Calculated properties

Formula	Symmetry	Method	Result
Sn2PdBaSi	No. 107	r²SCAN	n(Sn 5p) per atom summed over filled states 2.8; mean energy of the filled tin 5p states measured from the Fermi level -3.07 eV; n(Si 3p) per atom summed over filled states 3.0; mean energy of the filled silicon 3p states measured from the Fermi level -2.90 eV
Zn6Cu6La	No. 71	r²SCAN	n(Zn 3d) per atom summed over filled states 10; mean energy of the filled zinc 3d states measured from the Fermi level -7.53 eV
InIrRhMg	No. 216	r²SCAN	n(Rh 4d) per atom summed over filled states 8.6; mean energy of the filled rhodium 4d states measured from the Fermi level -2.03 eV; n(Ir 5d) per atom summed over filled states 8.4; mean energy of the filled iridium 5d states measured from the Fermi level -2.15 eV; n(In 5s) per atom summed over filled states 1.2; mean energy of the filled indium 5s states measured from the Fermi level -6.49 eV
C12H14O6	No. 20	r2SCAN+rVV10	n(C 2p) per atom summed over filled states 2.6; occupied C 2p band centre relative to the VBM -5.21 eV; n(H 1s) per atom summed over filled states 0.6; occupied H 1s band centre relative to the VBM -5.67 eV; n(O 2p) per atom summed over filled states 4.5; occupied O 2p band centre relative to the VBM -4.65 eV
C6H20Br2N2O2	No. 2	r2SCAN+rVV10	n(N 2p) per atom summed over filled states 3.0; occupied N 2p band centre relative to the VBM -6.76 eV; n(Br 4p) per atom summed over filled states 5.7; occupied Br 4p band centre relative to the VBM -0.34 eV
Ti2AgSn	P4/mmm	r²SCAN	n(Ti 3d) per atom summed over filled states 2.9; mean energy of the filled titanium 3d states measured from the Fermi level -1.70 eV; n(Ag 4d) per atom summed over filled states 9.7; mean energy of the filled silver 4d states measured from the Fermi level -5.52 eV; n(Sn 5s) per atom summed over filled states 1.4; mean energy of the filled tin 5s states measured from the Fermi level -8.33 eV
Pt6RhLa2B	No. 166	r²SCAN	n(La 5d) per atom summed over filled states 2.0; mean energy of the filled lanthanum 5d states measured from the Fermi level -3.05 eV; n(La 4f) per atom summed over filled states 0.2; mean energy of the filled lanthanum 4f states measured from the Fermi level -2.33 eV; n(Rh 4d) per atom summed over filled states 8.3; mean energy of the filled rhodium 4d states measured from the Fermi level -2.14 eV
Gd2BaSi3O10	No. 11	r²SCAN	n(Si 3p) per atom summed over filled states 0.9; occupied Si 3p band centre relative to the VBM -3.96 eV; n(O 2p) per atom summed over filled states 5.1; occupied O 2p band centre relative to the VBM -2.27 eV